Relaxed structures from a DFT study of these cases:
- C on O's site with added H near the interface of amorphous Al2O3 on amorphous InGaZnO4
- C on O's site near the interface of amorphous Al2O3 on amorphous InGaZnO4

They can include metastable forms and reference structures, such as a clean host or a free molecule. Learned potentials proposed many of the starting structures, and made any amorphous part.

A periodic cell (Al52CGa20HIn20O157Zn20, charge +1), relaxed in r2SCAN:
271
Lattice="11 0 0 0 11 0 0 0 25.6374" pbc="T T T"
O 7.54 9.487 0.232
Ga 8.311 3.732 0.3
O 0.302 9.915 0.259
In 2.531 3.901 0.482
Zn 6.941 0.27 0.718
Zn 3.557 0.525 0.712
O 5.698 7.167 0.692
Ga 5.771 5.279 1.032
In 9.399 9.121 1.014
O 8.957 5.339 1.058
In 3.572 7.496 1.101
O 5.858 3.225 1.165
In 10.948 6.139 1.159
O 1.395 7.705 1.158
O 3.884 5.279 1.428
Zn 10.947 2.906 1.627
O 3.352 9.786 1.638
O 0.39 0.983 1.749
O 3.075 2.195 1.672
O 9.045 2.675 1.651
Zn 1.458 9.619 1.874
O 0.957 4.457 2.146
O 5.836 0.372 2.403
O 8.77 10.633 2.44
O 9.588 7.6 2.497
Ga 5.822 2.21 2.632
O 6.355 5.449 2.883
Zn 8.452 5.86 2.899
Ga 10.338 0.32 3.089
O 4.183 7.536 3.127
Zn 4.319 4.822 3.332
Ga 2.785 2.038 3.461
O 0.372 9.743 3.529
In 4.268 9.806 3.53
Zn 8.865 2.919 3.567
O 0.875 6.696 3.735
O 7.133 2.204 3.932
O 4.535 2.843 3.884
O 9.771 4.62 3.974
Ga 0.847 4.826 4.024
Ga 10.617 8.021 3.983
In 7.321 10.898 4.083
O 2.933 0.37 4.168
In 6.036 7.143 4.229
O 6.098 9.208 4.239
Zn 2.679 7.107 4.291
O 1.523 2.997 4.383
O 10.038 1.428 4.529
O 2.961 5.203 4.635
O 8.023 6.789 4.917
Zn 1.613 10.209 5.038
O 2.948 8.826 5.122
Ga 5.527 2.333 5.488
O 8.683 10.037 5.461
O 6.224 0.672 5.773
Zn 0.227 2.652 5.776
O 10.562 8.1 5.799
In 8.986 5.089 5.908
H 7.912 2.767 5.964
O 0.558 4.888 6.031
O 5.042 6.798 6.06
O 6.239 3.938 6.184
In 2.683 4.078 6.389
In 9.742 0.398 6.555
O 4.011 2.321 6.583
C 7.581 3.617 6.572
In 8.558 8.212 6.552
O 0.847 10.724 6.753
Zn 0.319 6.627 6.86
In 3.911 8.283 6.918
Zn 2.71 0.886 7.172
O 9.928 2.389 7.189
O 1.554 2.541 7.291
Zn 5.5 5.428 7.31
O 4.079 10.341 7.371
O 9.351 6.396 7.563
O 1.77 7.708 7.626
O 6.936 8.764 7.729
In 6.285 10.818 7.657
Ga 0.844 9.322 7.978
O 3.915 4.53 8.053
O 8.342 0.349 8.155
In 8.027 2.555 8.451
Ga 4.317 2.692 8.543
O 5.971 1.836 8.614
O 10.14 9.098 8.664
In 0.202 3.016 8.873
O 4.284 8.216 9.031
Zn 8.407 5.551 9.127
O 6.219 5.847 9.114
O 3.304 1.117 9.151
Ga 3.885 10.138 9.296
O 1.985 9.706 9.423
O 9.315 3.885 9.592
Zn 2.271 7.53 9.586
O 10.943 1.096 9.656
In 6.366 8.115 9.65
O 5.709 10.345 9.816
O 1.65 3.914 10.029
In 9.309 10.948 10.035
Zn 1.661 0.49 10.17
Ga 10.004 7.944 10.167
Ga 4.79 5.24 10.257
O 8.296 7.165 10.277
O 4.52 3.395 10.362
O 0.486 6.917 10.373
Zn 6.056 1.277 10.521
O 8.021 1.558 10.534
O 3.303 6.367 10.689
Ga 2.863 3.038 11.207
O 9.769 9.395 11.338
In 1.146 5.311 11.618
O 2.191 1.427 11.723
In 9.139 2.834 11.75
O 3.431 9.352 11.766
O 5.514 5.914 11.903
Ga 4.275 7.487 11.92
Zn 7.582 6.324 12.041
O 5.941 8.466 11.959
O 5.217 1.209 12.219
O 10.928 3.642 12.26
O 8.146 4.565 12.405
Zn 5.046 10.311 12.382
O 2.821 4.281 12.536
O 10.085 1.038 12.752
Ga 0.909 1.264 13.019
Ga 9.829 8.984 13.147
O 8.341 7.773 13.258
Ga 2.32 9.108 13.272
Zn 4.364 4.926 13.396
O 0.572 8.275 13.398
O 3.313 7.346 13.455
O 0.513 5.619 13.631
Ga 5.92 2.044 13.66
O 7.778 2.19 13.718
Ga 6.72 8.45 13.79
O 1.546 10.742 13.852
O 5.87 3.855 13.974
Al 0.044 3.984 14.068
Al 7.747 4.068 14.052
O 6.268 10.202 14.057
O 0.969 2.494 14.335
Al 0.641 6.991 14.642
O 9.519 9.948 14.656
In 9.305 1.081 14.789
O 9.421 3.772 14.849
O 7.478 5.593 15.028
O 3.144 9.24 15.055
O 5.748 7.617 15.217
O 4.146 5.703 15.32
Al 3.67 7.516 15.294
O 5.32 1.463 15.351
O 10.231 7.253 15.646
Al 1.967 10.449 15.59
O 1.999 6.779 15.693
Al 6.185 10.944 15.662
O 3.079 3.407 15.816
Al 5.84 5.702 15.822
Al 8.66 6.504 16.044
Al 1.418 2.52 16.074
O 0.67 4.271 16.056
Al 2.463 5.057 16.063
Al 9.858 8.988 16.144
O 7.819 0.338 16.216
O 2.263 0.995 16.291
Al 4.604 2.768 16.397
O 8.192 8.251 16.36
O 0.528 9.664 16.351
O 10.543 1.872 16.488
Al 9.822 3.573 16.671
O 5.76 4.104 16.752
O 5.546 9.759 16.789
Al 6.524 8.226 16.933
O 8.935 5.151 17.189
O 8.082 2.816 17.253
O 3.966 7.676 17.28
O 6.649 6.394 17.367
Al 7.284 4.332 17.62
O 2.769 10.182 17.715
Al 7.901 1.159 17.779
O 2.524 5.224 17.836
O 4.315 1.944 17.918
Al 4.217 9.314 17.855
O 1.555 2.584 18.048
Al 2.657 1.061 18.132
Al 1.033 9.599 18.058
Al 2.746 6.885 18.327
O 10.335 3.522 18.496
O 10.18 9.102 18.478
Al 10.895 1.789 18.622
Al 1.167 4.31 18.632
O 1.386 7.963 18.56
O 6.492 0.537 18.654
O 6.744 8.506 18.716
O 0.878 0.205 18.825
O 9.328 0.814 18.754
O 0.133 5.756 18.89
Al 7.21 6.792 19.146
Al 9.468 5.057 19.201
O 7.469 4.754 19.329
O 8.952 6.847 19.318
Al 10.706 7.449 19.254
Al 5.128 1.528 19.468
O 4.566 9.354 19.647
Al 9.491 10.294 19.635
Al 6.393 9.978 19.794
O 3.35 0.913 19.888
O 3.469 6.745 19.939
O 1.895 4.241 20.336
O 0.456 1.917 20.44
O 5.96 6.401 20.361
O 5.991 2.814 20.462
O 8.009 10.165 20.51
Al 0.984 0.203 20.71
Al 4.85 7.774 20.746
Al 6.163 4.634 20.784
O 5.578 0.364 20.887
O 9.769 4.722 20.934
O 2.091 9.77 20.86
Al 3.773 10.501 20.945
O 0.109 7.498 20.99
Al 2.955 5.48 21.052
O 10.463 10.351 21.067
Al 1.307 3.001 21.469
O 6.203 8.786 21.483
O 4.385 4.591 21.651
Al 6.593 1.667 21.824
Al 0.052 5.797 21.795
Al 1.674 8.176 21.766
O 3.616 8.211 22.023
O 1.818 6.278 22.145
Al 7.602 9.62 22.141
O 8.268 2.336 22.253
O 7.203 4.855 22.297
Al 8.885 4.182 22.38
O 1.003 0.472 22.537
O 2.695 2.464 22.515
O 0.425 3.969 22.624
O 3.877 10.933 22.768
Al 4.143 3.385 22.928
Al 10.623 10.236 22.862
O 6.995 0.103 23.025
O 9.073 9.08 22.998
O 5.608 2.404 23.142
O 9.796 5.94 23.095
Al 2.475 0.855 23.313
O 0.787 8.86 23.282
Al 4.144 7.888 23.648
Al 6.602 5.76 23.698
O 5.038 6.426 23.668
Al 9.288 7.462 23.766
Al 5.354 10.814 23.757
Al 8.701 1.702 23.869
O 10.008 0.524 24.203
O 9.32 3.531 24.21
O 7.588 7.169 24.21
Al 0.101 3.949 24.317
O 5.342 9.111 24.275
O 4.061 3.491 24.705
O 2.834 8.012 24.795
O 2.164 0.546 24.984
Al 5.709 2.622 25.024
Al 1.052 8.39 25.019
O 6.718 4.606 25.085
O 5.196 0.799 25.25
O 7.508 1.949 25.186
O 1.008 5.163 25.197
O 10.28 7.672 25.23
Al 6.545 8.21 25.214
O 0.597 2.592 25.347
Al 0.453 0.748 25.509

A periodic cell (Al52CGa20HIn20O157Zn20, charge +1), relaxed in r2SCAN:
271
Lattice="11 0 0 0 11 0 0 0 25.6374" pbc="T T T"
O 7.568 9.464 0.211
O 0.288 9.906 0.249
Ga 8.303 3.746 0.299
In 2.566 3.947 0.488
Zn 6.932 0.235 0.642
Zn 3.539 0.516 0.661
O 5.715 7.168 0.685
In 9.413 9.086 1.023
Ga 5.709 5.277 1.064
O 8.946 5.346 1.063
In 10.94 6.13 1.142
In 3.57 7.476 1.087
O 1.388 7.696 1.142
O 5.835 3.205 1.166
O 3.859 5.34 1.374
O 3.033 2.183 1.601
O 9.069 2.68 1.62
Zn 10.972 2.9 1.618
O 3.331 9.791 1.59
O 0.402 0.974 1.745
Zn 1.454 9.605 1.859
O 0.937 4.472 2.157
O 5.824 0.255 2.33
O 8.803 10.586 2.444
O 9.654 7.558 2.507
Ga 5.835 2.086 2.553
O 6.373 5.482 2.893
Zn 8.469 5.846 2.918
Ga 10.36 0.304 3.081
O 4.258 7.645 3.099
Ga 2.759 2.004 3.383
Zn 8.85 2.907 3.532
O 0.383 9.727 3.52
In 4.256 9.836 3.476
O 7.19 2.034 3.805
O 4.543 2.627 3.821
Zn 4.808 4.658 3.811
O 0.998 6.705 3.771
Ga 1.128 4.846 4
Ga 10.695 7.987 3.985
O 2.906 0.359 4.142
O 9.632 4.591 4.086
In 7.366 10.864 4.065
In 6.039 7.254 4.248
Zn 2.837 7.08 4.292
O 1.571 2.987 4.357
O 6.031 9.317 4.402
O 10.091 1.435 4.516
O 3.105 5.144 4.574
O 8.003 6.888 4.884
Zn 1.594 10.221 5.034
O 2.912 8.837 5.104
Ga 5.494 2.196 5.434
O 5.993 3.975 5.444
O 8.719 10.034 5.468
Zn 0.168 2.819 5.707
O 10.595 8.098 5.803
O 6.458 0.753 5.883
In 8.695 5.042 5.906
O 0.751 4.893 5.986
O 4.946 6.883 6.048
In 2.764 4.088 6.407
In 9.755 0.471 6.483
In 8.589 8.211 6.541
O 4.054 2.305 6.625
C 6.767 4.386 6.563
Zn 0.313 6.58 6.792
O 0.828 10.745 6.757
In 3.842 8.365 6.908
O 9.741 2.545 7.086
Zn 2.678 0.938 7.187
O 1.481 2.556 7.239
H 6.796 3.546 7.28
Zn 5.58 5.69 7.438
O 4.104 10.417 7.354
O 9.351 6.339 7.505
O 1.746 7.712 7.644
In 6.33 10.766 7.664
O 6.995 8.741 7.791
O 3.992 4.566 8.035
Ga 0.83 9.323 7.966
O 8.416 0.309 8.155
In 8.131 2.408 8.533
O 6.091 1.918 8.641
Ga 4.404 2.76 8.551
O 10.162 9.097 8.733
In 0.18 3.122 8.816
O 4.256 8.292 9.025
Zn 8.388 5.648 9.12
O 3.352 1.203 9.159
O 6.191 6.008 9.32
Ga 3.879 10.203 9.272
O 1.982 9.802 9.388
O 9.219 3.921 9.492
O 10.905 1.199 9.597
Zn 2.32 7.536 9.57
In 6.354 8.175 9.725
O 5.715 10.397 9.792
O 1.643 3.94 10.016
In 9.394 10.896 10.035
Zn 1.636 0.587 10.097
Ga 10.06 7.942 10.237
O 8.355 7.187 10.334
O 4.552 3.428 10.384
Ga 4.822 5.27 10.396
O 0.55 6.932 10.406
Zn 6.095 1.266 10.551
O 8.076 1.485 10.58
O 3.333 6.4 10.727
Ga 2.87 3.041 11.174
O 9.833 9.402 11.398
In 1.177 5.327 11.643
O 2.171 1.439 11.696
In 9.132 2.778 11.834
O 3.424 9.357 11.807
Ga 4.272 7.511 11.979
O 5.939 8.497 11.963
O 5.506 5.936 12.053
Zn 7.605 6.317 12.068
O 5.223 1.217 12.23
O 10.898 3.683 12.253
O 8.113 4.533 12.401
Zn 5.003 10.33 12.444
O 2.839 4.271 12.518
O 10.114 1.032 12.791
Ga 0.941 1.262 13.039
Ga 9.835 8.988 13.205
O 8.342 7.781 13.279
Ga 2.308 9.104 13.302
O 0.569 8.277 13.443
Zn 4.348 4.908 13.451
O 3.279 7.344 13.488
Ga 5.926 2.034 13.681
O 7.79 2.177 13.727
O 0.546 5.624 13.658
Ga 6.721 8.455 13.807
O 1.568 10.751 13.875
O 5.87 3.835 14.012
Al 0.042 3.996 14.068
Al 7.737 4.069 14.067
O 6.26 10.206 14.071
O 0.988 2.522 14.325
Al 0.642 6.993 14.683
O 9.52 9.943 14.713
In 9.314 1.063 14.823
O 9.42 3.785 14.847
O 7.474 5.599 15.028
O 3.166 9.248 15.07
O 5.742 7.618 15.222
O 4.142 5.707 15.34
Al 3.669 7.521 15.319
O 5.311 1.456 15.363
Al 1.992 10.451 15.616
O 2 6.788 15.736
O 10.23 7.251 15.683
Al 6.179 10.942 15.68
O 3.08 3.417 15.816
Al 5.839 5.705 15.833
Al 1.419 2.53 16.073
O 0.667 4.275 16.071
Al 2.46 5.061 16.082
Al 8.651 6.508 16.056
O 7.81 0.34 16.226
Al 9.864 8.985 16.22
O 2.27 1.01 16.292
Al 4.603 2.774 16.402
O 8.182 8.249 16.366
O 0.551 9.657 16.351
O 10.546 1.878 16.477
Al 9.822 3.58 16.672
O 5.758 4.107 16.762
O 5.543 9.755 16.798
Al 6.519 8.223 16.944
O 8.079 2.814 17.249
O 8.925 5.148 17.191
O 3.967 7.675 17.292
O 6.645 6.395 17.371
Al 7.282 4.327 17.629
O 2.775 10.19 17.703
Al 7.89 1.162 17.787
O 4.311 1.954 17.922
O 2.528 5.219 17.852
Al 4.216 9.314 17.864
O 1.55 2.587 18.049
Al 2.657 1.071 18.133
Al 1.048 9.601 18.054
Al 2.741 6.883 18.334
O 10.158 9.099 18.422
O 10.326 3.518 18.494
Al 10.891 1.79 18.625
Al 1.159 4.309 18.633
O 1.381 7.966 18.564
O 6.481 0.536 18.651
O 9.326 0.81 18.742
O 6.74 8.504 18.722
O 0.874 0.202 18.814
O 0.123 5.756 18.865
Al 9.462 5.057 19.2
Al 7.206 6.79 19.154
Al 10.703 7.442 19.244
O 7.47 4.756 19.334
O 8.949 6.852 19.314
Al 5.123 1.528 19.471
O 4.558 9.351 19.646
Al 9.481 10.285 19.615
Al 6.384 9.975 19.8
O 3.345 0.909 19.882
O 3.46 6.745 19.945
O 1.874 4.245 20.338
O 0.446 1.911 20.43
O 5.953 6.397 20.36
O 5.995 2.812 20.452
O 8.005 10.167 20.501
Al 0.976 0.195 20.698
Al 6.156 4.63 20.791
Al 4.845 7.769 20.751
O 2.084 9.764 20.842
O 5.572 0.363 20.882
O 9.771 4.72 20.927
Al 3.764 10.495 20.94
O 0.112 7.488 20.976
O 10.462 10.327 21.04
Al 2.947 5.476 21.054
Al 1.292 2.995 21.465
O 6.201 8.787 21.47
O 4.377 4.579 21.637
Al 6.599 1.665 21.819
Al 0.052 5.791 21.795
Al 1.671 8.174 21.762
O 3.612 8.22 22.019
O 1.815 6.277 22.148
Al 7.6 9.617 22.134
O 8.271 2.335 22.245
O 7.196 4.85 22.3
Al 8.884 4.191 22.38
O 0.988 0.47 22.512
O 2.686 2.456 22.496
O 0.416 3.963 22.622
Al 10.613 10.23 22.847
O 3.864 10.929 22.753
Al 4.137 3.372 22.914
O 6.989 0.098 23.011
O 9.069 9.072 22.981
O 5.608 2.404 23.124
O 9.787 5.938 23.078
Al 2.459 0.849 23.294
O 0.78 8.859 23.269
O 5.032 6.426 23.641
Al 4.141 7.89 23.644
Al 6.588 5.747 23.709
Al 5.346 10.812 23.734
Al 9.279 7.457 23.755
Al 8.706 1.711 23.866
O 9.999 0.515 24.181
O 9.31 3.538 24.204
O 7.583 7.156 24.195
Al 0.099 3.926 24.319
O 5.349 9.11 24.262
O 4.057 3.482 24.683
O 2.828 8.018 24.78
O 2.139 0.519 24.952
Al 5.708 2.635 25.011
Al 1.05 8.389 25.009
O 6.695 4.592 25.096
O 5.189 0.801 25.219
O 7.502 1.941 25.176
O 0.999 5.143 25.195
O 10.278 7.66 25.214
Al 6.55 8.2 25.204
O 0.573 2.567 25.335
Al 0.441 0.737 25.5

A periodic cell (Al52CGa20HIn20O157Zn20, charge +1), relaxed in r2SCAN:
271
Lattice="11 0 0 0 11 0 0 0 25.6374" pbc="T T T"
O 7.563 9.482 0.222
Ga 8.315 3.718 0.306
O 0.327 9.903 0.254
In 2.549 3.893 0.483
Zn 6.965 0.264 0.702
Zn 3.582 0.505 0.705
O 5.723 7.157 0.688
Ga 5.795 5.273 1.033
In 9.423 9.113 1
O 8.967 5.317 1.074
In 3.597 7.475 1.096
O 1.419 7.687 1.15
O 5.901 3.214 1.175
In 10.959 6.133 1.158
O 3.911 5.264 1.423
O 3.101 2.179 1.648
O 9.049 2.646 1.648
Zn 10.949 2.887 1.609
O 3.389 9.763 1.622
O 0.42 0.975 1.739
Zn 1.494 9.597 1.862
O 0.954 4.433 2.138
O 5.9 0.362 2.397
O 8.81 10.611 2.436
O 9.618 7.588 2.474
Ga 5.884 2.193 2.643
O 6.369 5.434 2.894
Zn 8.468 5.873 2.907
Ga 10.382 0.294 3.075
O 4.213 7.527 3.127
Zn 4.402 4.772 3.332
Ga 2.827 1.987 3.432
O 0.397 9.714 3.506
In 4.29 9.766 3.527
Zn 8.887 2.881 3.563
O 0.881 6.675 3.711
O 4.569 2.775 3.884
O 7.167 2.185 3.981
O 9.777 4.581 4
Ga 0.855 4.811 3.998
Ga 10.623 8.003 3.977
O 2.938 0.313 4.129
In 7.371 10.842 4.069
O 6.127 9.185 4.207
Zn 2.69 7.079 4.256
In 6.051 7.126 4.27
O 1.583 2.964 4.367
O 10.075 1.406 4.507
O 3.036 5.194 4.587
O 8.081 6.82 4.863
Zn 1.624 10.157 5.024
O 2.963 8.778 5.127
Ga 5.59 2.231 5.484
O 8.732 9.997 5.468
Zn 0.182 2.685 5.722
O 6.295 0.586 5.776
O 10.647 8.101 5.795
In 8.828 4.987 5.868
O 0.668 4.835 5.971
In 2.689 3.926 6.218
O 6.034 3.878 6.175
O 5.179 6.842 6.179
In 9.742 0.421 6.535
O 4 2.179 6.546
In 8.658 8.191 6.593
O 0.848 10.702 6.727
Zn 0.373 6.552 6.785
C 7.148 4.245 6.98
In 3.873 8.225 6.951
Zn 2.664 0.817 7.144
O 9.822 2.457 7.103
O 1.512 2.485 7.239
H 4.796 4.369 7.161
O 4.092 10.306 7.355
Zn 6.262 5.97 7.512
O 9.472 6.324 7.49
O 1.772 7.666 7.624
In 6.302 10.732 7.65
O 4.044 4.442 7.816
O 7.006 8.677 7.808
Ga 0.818 9.27 7.922
O 8.326 0.38 8.114
In 7.952 2.643 8.33
Ga 4.324 2.595 8.506
O 5.969 1.762 8.583
O 10.108 9.065 8.609
In 0.196 3.002 8.815
Zn 8.711 5.584 9.145
O 4.213 8.257 9.075
O 3.276 1.09 9.151
Ga 3.857 10.148 9.269
O 6.021 6.102 9.425
O 1.932 9.701 9.389
O 10.926 1.077 9.563
O 9.348 3.841 9.56
Zn 2.27 7.575 9.612
In 6.325 8.187 9.777
O 5.701 10.339 9.822
O 1.659 3.896 9.976
In 9.274 10.976 9.981
Zn 1.602 0.448 10.165
Ga 10.023 7.974 10.165
O 4.475 3.42 10.27
O 8.357 7.128 10.28
Ga 4.744 5.256 10.447
O 0.485 6.924 10.366
Zn 6.087 1.252 10.514
O 8.015 1.577 10.512
O 3.225 6.377 10.775
Ga 2.847 2.987 11.152
O 9.763 9.437 11.305
In 1.201 5.316 11.592
O 2.153 1.395 11.701
In 9.132 2.843 11.726
O 3.392 9.366 11.809
Zn 7.552 6.31 12.025
Ga 4.219 7.496 12
O 5.892 8.475 11.991
O 5.432 5.919 12.095
O 5.21 1.228 12.205
O 10.904 3.701 12.224
O 8.09 4.545 12.387
Zn 4.989 10.337 12.419
O 2.854 4.22 12.486
O 10.09 1.077 12.751
Ga 0.911 1.268 13.039
Ga 9.8 8.986 13.108
O 8.309 7.788 13.222
Ga 2.281 9.131 13.31
O 0.538 8.285 13.389
Zn 4.31 4.866 13.486
O 3.228 7.368 13.509
O 0.611 5.609 13.632
Ga 5.917 2.03 13.669
O 7.773 2.188 13.726
Ga 6.699 8.456 13.8
O 1.517 10.757 13.9
O 5.857 3.829 14.02
Al 0.035 4.002 14.025
Al 7.728 4.068 14.051
O 6.242 10.212 14.065
O 0.986 2.539 14.314
Al 0.65 6.994 14.629
O 9.492 9.958 14.61
In 9.294 1.089 14.784
O 9.423 3.814 14.826
O 7.458 5.6 15.022
O 3.129 9.261 15.087
O 5.735 7.628 15.229
O 4.123 5.72 15.344
Al 3.638 7.532 15.33
O 5.305 1.46 15.362
O 10.208 7.249 15.592
Al 1.955 10.456 15.643
O 1.968 6.8 15.742
Al 6.175 10.948 15.676
O 3.071 3.426 15.817
Al 5.826 5.718 15.833
Al 8.647 6.502 16.036
Al 1.403 2.537 16.067
O 0.659 4.28 16.09
Al 2.437 5.07 16.085
Al 9.841 8.987 16.072
O 7.818 0.329 16.217
O 2.252 1.018 16.299
Al 4.596 2.781 16.401
O 8.191 8.258 16.352
O 0.485 9.671 16.368
O 10.534 1.886 16.451
Al 9.83 3.591 16.657
O 5.749 4.12 16.768
O 5.536 9.765 16.803
Al 6.523 8.238 16.942
O 8.079 2.817 17.231
O 8.93 5.157 17.183
O 3.958 7.682 17.291
O 6.651 6.409 17.369
Al 7.286 4.33 17.617
O 2.739 10.184 17.697
Al 7.905 1.164 17.774
O 4.304 1.953 17.921
O 2.526 5.226 17.855
Al 4.195 9.325 17.856
Al 2.643 1.073 18.138
O 1.541 2.591 18.058
Al 0.995 9.597 18.08
Al 2.738 6.889 18.338
O 10.32 3.522 18.495
O 10.189 9.105 18.549
O 6.493 0.547 18.65
Al 1.161 4.316 18.637
O 1.383 7.965 18.576
Al 10.893 1.802 18.651
O 6.756 8.515 18.721
O 0.875 0.215 18.836
O 9.329 0.824 18.757
O 0.127 5.759 18.897
Al 7.213 6.797 19.148
Al 9.464 5.056 19.21
O 7.473 4.75 19.327
O 8.95 6.843 19.334
Al 10.701 7.451 19.279
Al 5.127 1.532 19.467
O 4.562 9.357 19.641
Al 9.49 10.312 19.657
Al 6.394 9.985 19.794
O 3.347 0.909 19.887
O 3.472 6.748 19.945
O 1.896 4.245 20.34
O 5.964 6.4 20.358
O 0.457 1.923 20.456
O 5.997 2.812 20.461
O 8.004 10.185 20.518
Al 0.988 0.207 20.723
Al 4.855 7.775 20.742
Al 6.169 4.632 20.782
O 5.576 0.365 20.883
O 9.779 4.712 20.939
O 2.09 9.769 20.862
Al 3.774 10.498 20.946
O 0.113 7.488 21.011
Al 2.964 5.48 21.055
O 10.459 10.372 21.089
Al 1.322 3.003 21.476
O 6.208 8.787 21.476
O 4.394 4.587 21.648
Al 6.603 1.662 21.822
Al 0.066 5.785 21.805
Al 1.682 8.173 21.771
O 3.626 8.219 22.022
Al 7.609 9.616 22.142
O 1.833 6.278 22.153
O 8.278 2.332 22.251
O 7.21 4.851 22.294
Al 8.891 4.178 22.383
O 1.017 0.475 22.547
O 2.711 2.463 22.515
O 0.446 3.973 22.63
O 3.888 10.929 22.767
Al 4.16 3.384 22.929
Al 10.633 10.235 22.874
O 7.002 0.099 23.021
O 9.08 9.073 22.998
O 5.622 2.401 23.14
O 9.804 5.926 23.1
Al 2.492 0.855 23.315
O 0.8 8.859 23.285
Al 4.16 7.885 23.642
Al 6.612 5.755 23.697
O 5.05 6.421 23.659
Al 9.3 7.454 23.761
Al 5.366 10.808 23.754
Al 8.719 1.699 23.866
O 10.019 0.515 24.208
O 9.333 3.523 24.211
O 7.601 7.16 24.208
Al 0.112 3.944 24.32
O 5.359 9.105 24.272
O 4.08 3.485 24.707
O 2.853 8.002 24.79
O 2.185 0.537 24.983
Al 5.725 2.616 25.024
Al 1.073 8.377 25.015
O 6.729 4.597 25.081
O 5.214 0.793 25.245
O 7.522 1.941 25.179
O 1.022 5.154 25.202
O 10.298 7.66 25.222
Al 6.564 8.205 25.212
O 0.611 2.581 25.338
Al 0.476 0.737 25.505
